{"compound": "In₃Al₂GaN₆", "space_group": "Cm, #8", "system": "neutral Al vacancy (V(Al)), pure-element reservoirs, 36-atom supercell", "method": "PET-OMat-S (machine-learned potential)", "formation energy E_f [eV]": 8.3}